{"formula": "magnesium lanthanum nitride (MgLa2N2)", "sg": "I4/mmm, #139", "case": "(110) surface, 10.6 Å film", "xc": "r2SCAN meta-GGA", "work function Φ [eV]": 2.27}